First-principles data

crystal; case; theory; remark; minimum interatomic distance between O of the adsorbed molecule and H of the inhibitor layer [Å]; vertical position of the precursor's Ru atom relative to the topmost non-hydrogen atom of the unperturbed layer, positive above [Å]; net Bader charge of the adsorbed molecule [e]
dehydrated surface of amorphous SiO2 bearing strained, exposed Si centers and 1.4 free OH groups per square nanometer; "tricarbonyl(trimethylenemethane)ruthenium adsorbed on a full inhibitor layer of aniline (bound by aniline → C6H6N* + H*; 1.4 per nm²), 1.45 nm² supercell"; r²SCAN+rVV10; "one patch of a glass that a learned potential made; the slab has a lower form"; 2.19; 1.1; 0.00